Simulation summary

## gaseous Bi(OMe)2, name: dimethoxobismuth
ωB97X-D3(BJ) results
Hirshfeld charge of the bismuth atom: 0.51 e
Hirshfeld charge on each methoxy ligand: -0.26 e
Hirshfeld spin on Bi: 0.87
spin population on each methoxido ligand from Hirshfeld analysis: 0.07